formula, space group, system, theory, result, experiment
InGa2Sb3, P3m1, "(11-20) surface, 4.4 Å film", PBEsol, ionization potential 4.8 eV, -
RuCuAl₄, R3̄m, "(112̄0) surface plane, 8.2 Å film", PBE, density of states within about 0.2 eV of the Fermi level 0.473 states/eV per atom, -
In₂Al₈P₅As₅, Cm, -, r²SCAN, volume 23 Å³/atom, -
TiMoN, I4₁md, -, PBE, density of states within about 0.2 eV of the Fermi level 0.817 states/eV per atom, -
SnS, Pnma, "(010) surface, 4.0 Å film", rVV10, ionization potential 5.2 eV, "SnS (Pnma): ionisation energy 4.71 eV (single crystal, 300 K, XPS)"
Mg₃Cd₂ZnO₆, C2/m, -, PBE, formation energy -1.8 eV/atom, -
CdSiCTe, R3m, -, r²SCAN, lattice constant a 3.930 Å; lattice constant c 20.20 Å; density 5.166 g/cm³; mean distance to the nearest neighbour 2.113 Å; shortest distance between two atoms 1.734 Å, -
InGaNSb, P3m1, "(112̄0) surface plane, 3.9 Å film", RPBE+D3, ionization potential 4.8 eV, -